First-principles data

r²SCAN run on STeTi in P3m1, #156 finished: mean Fermi velocity = 2.616 10⁵ m/s
GGA-PBEsol run on Au₂Pd(001) surface in I4/mmm, #139, film thickness 5.9 Å (remark: doubtful: it includes the strain energy of another functional's geometry) finished: surface energy = 1.30 J/m²